Simulation summary

bare Ir(111), ordered monolayer of the phosphonic acid C8H19O3P (R-PO(OH)2 → RPO3H* + ½ H2, R = octyl), 4.49 molecules per nm², 2 per cell; rev-vdW-DF2 (remark: this kind of calculation missed its lab check); z_max(molecules) − z_max(uncoated surface), excluding H atoms 11.9 angstrom
clean (0001) facet of Ru, (2,4-dimethylpentadienyl)(ethylcyclopentadienyl)ruthenium adsorbed, in-plane cell area 1.01 nm²; transition-state theory on rev-vdW-DF2//r2SCAN+rVV10 (remark: this method missed its lab check on desorption; crowded by its periodic images; the adsorbed molecule has a nearly broken bond); Arrhenius desorption activation energy of the intact molecule at 250 °C 2.88 eV; log10 of the first-order rate constant for molecular desorption in s⁻¹ at 150 °C -14.9; log10 of the first-order rate constant for molecular desorption in s⁻¹ at 250 °C -8.3; log10 of the first-order rate constant for molecular desorption in s⁻¹ at 350 °C -3.9; log10 of the first-order rate constant for molecular desorption in s⁻¹ at 450 °C -0.7
TaN(001)/a-HfO₂/TaN(001) stack with 4.8 extra O atoms per nm², N atom (bonded to 6 Ta at 2.15 to 2.28 Å; 4.4 Å into the electrode from the electrode's outer plane) in a stack; r2SCAN ΔSCF (remark: atoms' shifts narrowly missed their lab check; one small model of the interface; the stack has a lower, rebuilt form); XPS binding energy of N 1s with respect to the Fermi level, calibrated to a single experimental line 397.98 eV; N 1s core-level shift (CLS) with respect to the mean line inside the electrode -0.04 eV
wurtzite AlN with Mg on 12.5% of the cation sites and Si on 12.5% of the cation sites, stress-free, one quasi-random Al36Mg6Si6N48 cell; DFT-LDA (remark: the same calculation in r2SCAN+rVV10 missed its lab check); high-frequency dielectric constant perpendicular to the c axis 4.50; out-of-plane optical dielectric constant (parallel to c) 4.74
rutile TiO₂ codoped with 1 In_Ti and 1 P_Ti per 8 f.u., lowest-energy config. found, stress = 0, SG Cm, ideal rutile axes, a ≤ b; PBEsol on r2SCAN+rVV10 geometries (remark: this method missed its lab check); ε∞ along a 5.97; ε∞ (E ∥ b) 5.97; cc component of the high-frequency dielectric tensor ε∞ 7.31
AlN(101̄0) with NH₂ and H coadsorbed one per site on all first-layer Al and N atoms respectively, band of the Al-N stretch of NH bonded to Al and Hf (mixed with the motion of the slab's own bonds; one mode per cell) at the reacting site after the step N-H* + Hf(NMe2)4 → N-Hf(NMe2)3* + HNMe2, 0.9 nm² per periodic cell; GGA-PBEsol (remark: not checked against measurements; the product may have lower forms); surface-normal component of the infrared intensity per cell 4.7 km/mol
gas-phase reaction SiMe(OH)3 → Si(OH)3 + Me; r2SCAN-D4//PBE0-D3(BJ); bond dissociation enthalpy, ΔH_298 373.8 kJ/mol
CH₃NCH(ads) → CH₂NCH(ads) + H(ads) on Al-terminated θ-phase CuAl₂(001); harmonic transition-state theory on rev-vdW-DF2 (remark: this method missed its lab check on barriers); log10(k1/s⁻¹), forward step, T = 200 °C 4.0; log10(k1/s⁻¹), forward step, T = 300 °C 5.4; log10(k1/s⁻¹), forward step, T = 400 °C 6.4; log10 of the backward rate constant in site⁻¹ s⁻¹ at 300 °C and unit coverages 8.2
α-cristobalite SiO2(101) with 4.9 single silanols per nm², reaction O-H* + WF6 → O-WF5* + HF (first ligand exchange), 1.63 nm² cell; HSE06-D3(BJ)//r2SCAN+rVV10 (remark: not checked against measurements); ΔE_ads before reaction (negative if bound) -0.40 eV; reaction energy with both reactants and products at infinite separation -0.31 eV; reaction energy from separated reactants to separated products, best site found -0.37 eV; E_rxn with the gaseous product still adsorbed, relative to the separated reactants -0.36 eV; product desorption energy 0.05 eV
I–Bi pair (neutral atoms, isolated), head-on impact, CM-frame energies, lowest electronic state obtained; scalar-relativistic MP2 (remark: not checked against measurements); minimum approach distance at an energy of 300 eV 1.063 angstrom
an isolated pair of neutral H and Ag atoms, lowest electronic state found, head-on collision, by centre-of-mass energy; scalar-relativistic PBE0 (remark: not checked against measurements); minimum approach distance at an energy of 1 eV 1.127 angstrom; minimum approach distance at an energy of 3 eV 1.045 angstrom; minimum approach distance at an energy of 10 eV 0.888 angstrom; minimum approach distance at an energy of 30 eV 0.706 angstrom; minimum approach distance at an energy of 100 eV 0.509 angstrom; minimum approach distance at an energy of 300 eV 0.3466 angstrom
Ge on Mo's site in free-standing monolayer 2H-MoTe2; HSE (remark: the spin is unsure; such sites, shapes and spins missed their lab check); net spin magnetic moment (q = +1) 3 μ_B; net spin magnetic moment (q = 0) 2 μ_B